Calculated properties

## monoclinic GaAl3PSbAs2 (Pm)
PBE0 results
remark: doubtful: it includes the strain energy of another functional's geometry
mixing energy relative to GaAl3PAs3 and GaAl3PSb3 in the Pm structure: 24.00 meV per atom